DFT results

| compound | system | theory | remark | energy stored in the relaxed damage [eV] |
|---|---|---|---|---|
| InGaZnO4 | recoiling O atom, layered, Ga/Zn-ordered structure, axes b < a < c, bonded to 1 Ga and 3 In, 182-atom cell at 0 K, kicked about 3° off [100], 62° from pointing at a bonded neighbour, on a line that passes 0.9 Å from the In atom 3.9 Å ahead, one trajectory after a recoil of 14.3 eV | r2SCAN | not checked against measurements; may depend on the k-points and the cell's size | 6.22 |